DFT results

| crystal | case | theory | Hf-Br bond length (min) [Å] | largest bond length d(Hf–Br) [Å] | Hf–O bond length to the surface [Å] | height h above the top non-H atom of the adsorbate-free slab [Å] |
|---|---|---|---|---|---|---|
| Si(100)-(2×1) with one OH and one H coadsorbed on each dimer in a non-alternating arrangement along the row | Hf atom (bonded to 4 Br, and to O of the surface) of intact adsorbed HfBr4, coverage 0.85 per nm² | r2SCAN+rVV10 | 2.48 | 2.51 | 2.24 | 1.9 |